Fe2CoNiB4 (Pm), Cu substituting for Fe (site 1 of 2), 12.5% Cu by PBEsol → average DOS within approximately ±0.4 eV of the Fermi level 0.466 states/eV per atom, spin polarisation of the electronic states near the Fermi level -7.63 %, total spin moment ms of the cell 0.916 μ_B, highest spin moment of any atom 0.517 μ_B
Si4GeC3 (P-43m), neutral Ge-on-Si antisite, 32-atom cell by PBEsol → average DOS within approximately ±0.4 eV of the Fermi level 0.120 states/eV per atom
Li2CdSiGe2 (R3m), neutral Ge-on-Si antisite, 24-atom cell by PBE → average DOS within approximately ±0.4 eV of the Fermi level 0.224 states/eV per atom
NiCdS2 (P3m1, no. 156), gallium substituting for cadmium, 25% Ga doping by PBE (remark: doubtful: the average over energy may be far from the value at the Fermi level itself, and can even change the other way) → average DOS within approximately ±0.4 eV of the Fermi level 0.678 states/eV per atom, spin polarisation of the electronic states near the Fermi level -41.38 %
Hf3InN4 (Pm-3m), neutral Hf-on-In antisite, 32-atom cell by PBEsol → average DOS within approximately ±0.4 eV of the Fermi level 0.284 states/eV per atom
Ir2WNbO8 (Cmmm, no. 65), neutral vacancy on the oxygen sublattice (next to 2 Ir and 1 Nb), 24-atom supercell by optB88-vdW → average DOS within approximately ±0.4 eV of the Fermi level 0.331 states/eV per atom
Al4CuTi (Cmmm, no. 65), neutral antisite titanium on the aluminum sublattice (site 5 of 5), 24-atom supercell by PBE → average DOS within approximately ±0.4 eV of the Fermi level 0.521 states/eV per atom
Cu3Sn (P63/mmc), neutral H interstitial, 24-atom cell by LDA → average DOS within approximately ±0.4 eV of the Fermi level 0.261 states/eV per atom
Al4CuPt3 (R3, no. 146), tin substituting for aluminum (next to 1 Cu and 6 Pt), 12.5% Sn doping by r²SCAN → average DOS within approximately ±0.4 eV of the Fermi level 0.247 states/eV per atom
Th3Y (Pm-3m, no. 221), strontium substituting for thorium, 1 out of 24 by r²SCAN → average DOS within approximately ±0.4 eV of the Fermi level 1.481 states/eV per atom
Zr2Hf3N5 (C2/m, no. 12), oxygen substituting for nitrogen (site 2 of 3), 1 out of 15 by PBE → average DOS within approximately ±0.4 eV of the Fermi level 0.313 states/eV per atom
IrCuO3 (R-3c, no. 167) by r²SCAN → average DOS within approximately ±0.4 eV of the Fermi level 0.753 states/eV per atom
AlTaTiC (P63mc, no. 186) by rev-vdW-DF2 → average DOS within approximately ±0.4 eV of the Fermi level 0.348 states/eV per atom
TiGeSb (P4/nmm), neutral Ge interstitial, 24-atom cell by PBE → average DOS within approximately ±0.4 eV of the Fermi level 0.369 states/eV per atom
SnCo2V (Fm-3m, no. 225), tantalum substituting for vanadium, 1 out of 8 by PW91 (remark: doubtful) → average DOS within approximately ±0.4 eV of the Fermi level 0.833 states/eV per atom, spin polarisation of the electronic states near the Fermi level 50.07 %
ZnTaB4 (Pmmm, no. 47), carbon substituting for boron (site 2 of 2), 12.5% C doping by LDA → average DOS within approximately ±0.4 eV of the Fermi level 0.217 states/eV per atom
SnNi4Lu (F-43m, no. 216) by LAK → average DOS within approximately ±0.4 eV of the Fermi level 0.854 states/eV per atom
Hf3Ti2Ga3 (P63/mcm), neutral Ga-on-Hf antisite, 32-atom cell by r²SCAN → average DOS within approximately ±0.4 eV of the Fermi level 0.733 states/eV per atom
Nb6CN2 (P-3m1, no. 164), neutral native carbon interstitial, 36-atom supercell by r²SCAN → average DOS within approximately ±0.4 eV of the Fermi level 0.400 states/eV per atom
ZnAl7Th4 (P2/m, no. 10), pair in the far arrangement by r²SCAN+SOC → average DOS within approximately ±0.4 eV of the Fermi level 0.729 states/eV per atom
Ni3CoSi4 (R3, no. 146) by r²SCAN (remark: doubtful: the average over energy may be far from the value at the Fermi level itself, and can even change the other way) → average DOS within approximately ±0.4 eV of the Fermi level 0.277 states/eV per atom
TiNiCd (P-62m) by PBEsol → average DOS within approximately ±0.4 eV of the Fermi level 0.944 states/eV per atom
Ti6CP5 (P2/m), O substituting for P (site 2 of 3), 20% O by r²SCAN → average DOS within approximately ±0.4 eV of the Fermi level 0.542 states/eV per atom
TaWO4 (Pmmm) by LDA → average DOS within approximately ±0.4 eV of the Fermi level 0.403 states/eV per atom